| Crystal | Space group | Case | Functional | Remark | Result |
|---|---|---|---|---|---|
| bixbyite In2O3 | Ia-3 | Si on In's site, charge +1, S6 symmetry, local vibrational mode: the 3rd highest of 3 found about its light atoms, mostly of atoms other than the defect's Si, 2-fold degenerate, in a phonon gap | DFT-r2SCAN | its lab check passed, but had no case like this; further local modes may be missing; may lie within the host's longitudinal optical band | harmonic vibrational wavenumber 269 cm-1; harmonic frequency with the defect's ²⁸Si replaced by ³⁰Si 269 cm-1 |
| amorphous oxide with a metal composition of In:Ga:Zn = 2:1:3 | - | Zn atom (neighbours O at 1.89, 1.94 and 1.96 Å; nearest metal In at 2.97 Å; 1.82 Å from the defect) at an O vacancy (charge +1; the missing O was bonded to 2 In and 2 Zn; nearest metals In at 1.8 Å, Zn at 1.8 Å, Zn at 2.4 Å, In at 2.4 Å and Zn at 3.7 Å) | HSE06 on r2SCAN geometries | not checked against measurements; a learned potential made the glass; it may ionize in a larger cell; the isotropic part lacks core polarization; this form is never the stable one in HSE06 | isotropic HFCC of ⁶⁷Zn 75.1 MHz; smallest-magnitude principal value of the ⁶⁷Zn hyperfine tensor 66.5 MHz; zinc-67 principal hyperfine parameter A of intermediate magnitude 68.0 MHz; largest-magnitude principal value of the ⁶⁷Zn hyperfine tensor 90.7 MHz |
| ClF3 adsorbed on H-terminated Si(100)-(2×1) with one H per dimer atom | - | coverage 0.85 per nm², reacted: split into Cl (on Si) and 3 × F (on Si), 3 Cl-F bonds opened | RPBE-D3//r2SCAN+rVV10 | not checked against measurements; other products may be lower | reactive chemisorption energy, gas-phase reference (negative = exothermic) -10.01 eV |
| TiSi2 | #70 | brittle cleavage parallel to the (011) crystallographic plane, C54 crystal, b axis shortest and c longest, split between planes spaced 2.08 Å, leaving titanium and silicon outermost on each half | DFT-r2SCAN | r2SCAN probably overstates the clean faces' magnetism | rigid decohesion energy at an opening of 1.05 Å 2.631 J m-2; rigid decohesion energy at an opening of 1.4 Å 3.258 J m-2; rigid decohesion energy at an opening of 1.9 Å 3.745 J m-2; rigid decohesion energy at an opening of 2.6 Å 4.020 J m-2; rigid decohesion energy at an opening of 3.6 Å 4.141 J m-2; energy per unit area to pull the two halves far apart without relaxation 4.182 J m-2 |
| 0.5 ML O(3-fold hollow)/Mo(110)-(2×1) | - | Hf atom (bonded to 4 I, and to 2 O of the surface) of intact adsorbed HfI4, adsorbed at an areal density of 0.89/nm² | r2SCAN ΔSCF on r2SCAN+rVV10 geometries | its lab check passed, but had no case like this; its calibration, in a metal, may not carry over; less sure for a transition metal in a compound | Fermi-referenced Hf 4f7/2 XPS binding energy calibrated to a single measured peak 16.13 eV |
| amorphous Si3N4 surface with 4.3 NH2 nm⁻² and 4.3 NH nm⁻² | - | reaction N-H* + Mo(NtBu)2(NMe2)2 → N-Mo(NtBu)2(NMe2)* + HNMe2 (Mo(NtBu)2(NMe2)2 = bis(tert-butylimido)bis(dimethylamido)molybdenum) at a full inhibitor layer of acetylacetone (enol) (bound by Hacac + NH2* → C5H7O2* + NH3; 3.4 per nm²), 1.16 nm² supercell | ωB97M-V//r2SCAN+rVV10 | not checked against measurements; from a constrained structure, not a true saddle; its edge-sharing tetrahedra may be unusually reactive; one patch of a glass that a learned potential made; the slab has a lower form | transition-state energy relative to the separated reactants 6.26 eV; transition-state energy difference between the inhibited and uninhibited surfaces (inhibited − uninhibited, each at its best site) 6.69 eV |
| Si0.5Ge0.5(100)-(2×1), with one H on each dimer atom | - | etch step (*Si)SiF3 + HF(g) + H2O(g) → *SiH + H2O(g) + SiF4(g) (HF breaking the last Si-Si back bond, with H2O as the proton's relay; once the site has reacted with 2 HF), at the Si that starts bonded to F at 1.58, F at 1.59, F at 1.59 and Si at 2.33 Å, whose 2.33 Å bond breaks, 1.22 nm² cell | RPBE//r2SCAN+rVV10 | not checked against measurements; may include the relief of strain in an etched pit; one random arrangement of the alloy | E_rxn (non-interacting products minus non-interacting reactants) -1.72 eV; energy of the adsorbed products relative to the separated reactants -1.50 eV; E(both gaseous products desorbed) − E(both adsorbed) -0.22 eV |
| wurtzite-structure Al0.67Sc0.33N with 16.7% of its cation sites occupied by Ga | - | (0001)-oriented film at -2% epitaxial strain, biaxial, one Al24Sc16Ga8N48 special quasirandom structure, uniform switching through the hexagonal layered (h-BN-type) phase | r2SCAN+rVV10 | this method missed its lab check; real films switch at far lower fields | intrinsic coercive field from the maximum slope of the switching path, forward 32.1 MV/cm; intrinsic Ec from the steepest slope of the path (backward) 32.3 MV/cm |
| bare AlN(10-10) | - | C atom (bonded to 3 H and Al) of intact adsorbed AlMe2Cl, coverage 1.08 per nm² | PBEsol ΔSCF on r2SCAN+rVV10 geometries | not checked against measurements; at best metastable, as a reacted form is lower | C 1s XPS chemical shift vs. gas-phase Al(CH3)2Cl (its C bonded to 3 H and Al) -1.18 eV |
| amorphous oxide with a metal composition of In:Ga:Zn = 1:2:1 | - | Ga atom (bonded to 4 O; 3.48 Å from the defect) at interstitial H (charge -1; as H on metal; nearest metals Zn at 1.5 Å, Ga at 2.1 Å, In at 3.3 Å, Zn at 3.4 Å and Ga at 3.5 Å) | LAK on r2SCAN geometries | such values missed their lab check; a learned potential made the glass; usually not the lowest form at this charge; includes a lasting rearrangement of the glass | nuclear quadrupole coupling constant C_Q of ⁷¹Ga 26.7 MHz |
| β-ZrF4(100) | - | reaction Zr* + 4 F* + 2 PMe3(g) → Zr vacancy + ZrF4(PMe3)2(g) at a top Zr atom (originally bonded to 6 F), 1.54 nm² cell | HSE06-D3(BJ)//r2SCAN+rVV10 | not checked against measurements | ΔE_rxn per atom removed (overall reaction) 1.47 eV |
| CH3C(C)CH adsorbed at the Al-terminated γ-TiAl(110) surface | - | - | RPBE//rev-vdW-DF2 | the same calculation in rev-vdW-DF2 missed its lab check | E_f (vs. CH4(g), H2(g)) 4.93 eV |
| wurtzite GaN with Er on 50% of the cation sites | - | stress-free, one quasi-random Ga24Er24N48 cell, uniform polarization reversal through the layered hexagonal structure | DFT-r2SCAN | the same calculation in r2SCAN+rVV10 missed its lab check; real films switch at far lower fields | intrinsic coercive field from the maximum slope of the switching path, forward 13.6 MV/cm; intrinsic Ec from the steepest slope of the path (backward) 13.8 MV/cm |
| gas-phase dissociation GaMe2(iPr) → GaMe(iPr) + CH3 | - | - | ωB97M-V//ωB97X-D3(BJ) | not checked against measurements | BDE at 0 K 3.21 eV |
| clean RuAl(110) surface | - | surface Ru atom (bonded to 6 Al and 4 Ru, and to O of the adsorbate; 0.1 Å above the adsorbate-free surface's top heavy atom) beside intact adsorbed SiMe3(OMe), adsorbed at an areal density of 1.00/nm² | RPBE ΔSCF on r2SCAN+rVV10 geometries | its lab check passed, but had no case like this; its calibration, in a metal, may not carry over; at best metastable, as a reacted form is lower | Fermi-referenced Ru 3d5/2 XPS binding energy calibrated to a single measured peak 278.76 eV |
| bare (0001) face of ruthenium | - | reaction Ru(tmm)(CO)3 → Ru(tmm)(CO)2* + CO* (Ru(tmm)(CO)3 = tricarbonyl(trimethylenemethane)ruthenium) at a full inhibitor layer of HCOOH (bound by HCOOH → CHO2* + ½ H2; 7.6 per nm²), cell footprint 1.57 nm², gas pressure set to 10 Pa | transition-state theory on r2SCAN+rVV10 | not checked against measurements; the inhibitors move aside, over an unknown barrier; with estimated vibrations | activation energy for reaction out of the adsorbed state from the Arrhenius equation at 250 °C 2.22 eV; log10(A / s⁻¹) for the reaction from the adsorbed state at 250 °C 12.5; log10 of the forward rate constant from the adsorbed state (s⁻¹) at 250 °C -9.0; log10 of the back-reaction rate constant in s⁻¹ at 250 °C -4.2; lg of the reactive collision probability at the surface at 250 °C -21.7 |
| amorphous InGaZnO4 (a-InGaZnO4) | - | Ga atom (bonded to 4 O and 1 H; to 4 O without the defect; 1.95 Å from the defect) at interstitial H (charge -1; as H on metal; nearest metals In at 1.9 Å, Ga at 2.0 Å, Zn at 2.6 Å, Ga at 3.1 Å and Zn at 3.4 Å) | DFT-r2SCAN | not checked against measurements; a learned potential made the glass; usually not the lowest form at this charge; without the cell's charged background, about 0.2 eV higher per unit of positive charge; with the core hole its sign may differ | ΔEB(Ga 1s, initial state) with respect to the pristine-film Ga average -0.35 eV; initial-state Ga 1s core-level binding energy shift relative to the same atom in the defect-free structure 0.12 eV |
| non-polar orthorhombic (Pbcn) HfO2 with Ba on 3.12% of the cation sites and compensating vacancies on 1.56% of the O sites | - | clamped to the polar phase's (111) plane at +3% biaxial strain, in its own lowest orientation, one quasi-random Hf31BaO63 cell | DFT-PBEsol | not checked against measurements | calculated bandgap energy (counting any defect levels) 4.1 eV |
| amorphous SiOCN with 11% H (modelled as Si40O40N18C10H14) | - | reaction Si-O + H2 → Si-H + H-O of one molecule with one Si-O bond, at one 1.63 Å bond picked as typical, with the attacked Si bonded to 2 O, 1 N and 1 C, and the leaving O to 2 Si at an angle of 126° to the bond | PBE0-D3(BJ) on r2SCAN+rVV10 geometries | barely checked against measurements; the glass is a bond-switching model; probably about 0.2 eV too low, to judge by coupled cluster on molecules; the attacked bond doesn't fully break | TS energy (relative to the isolated molecule and bare glass) 2.68 eV; reaction barrier measured from the molecule's most stable state beside the bond 2.84 eV |
| gas-phase decomposition of the As(CF3)3⁻ anion to CF3⁻ and neutral As(CF3)2 | - | - | ωB97M-V//ωB97X-D3(BJ) | not checked against measurements | E_diss at 0 K 1.70 eV |
| one Au atom on free-standing graphene with a single C vacancy, at 6% biaxial tension | - | where it lands | r2SCAN+rVV10 | - | Bader charge of Au 0.36 e; Hirshfeld moment on Au 0.34 Bohr magnetons; total magnetic moment 1 Bohr magnetons; nearest-neighbour Au–C distance 1.99 Å |
| Cl on S's site in free-standing monolayer 1T-ZrS2 | - | - | DFT-HSE06 | a shallow level, mostly set by the cell's size; depends on the cell's size; such values missed their lab check | (+1/0) defect level above the top of the valence band 1.81 eV; (+1/0) defect level below the bottom of the conduction band 0.24 eV; defect level ε(+1/0) with respect to the vacuum level -5.30 eV |
| amorphous oxide with a metal composition of In:Ga:Zn = 2:2:1 | - | hydroxyl's O at interstitial H (charge -1; with two electrons trapped on metals) | r2SCAN ΔSCF | a learned potential made the glass; some sites may ionize in a larger cell; some sites aren't minima in HSE06; some sites include a lasting rearrangement of the glass; most sites are probably less stable than at charge +1 | 1-standard-deviation spread of the O 1s XPS chemical shift over 32 sites 0.49 eV |
| AlN (wurtzite), Hf content 6.25% of cation sites, compensating cation vacancies 2.08% of cation sites | - | (0001) film, +3% biaxial strain, one Al44Hf3N48 SQS | DFT-PBEsol | the same calculation in r2SCAN+rVV10 missed its lab check | thickness-extensional coupling factor squared, k_t² 26.1 % |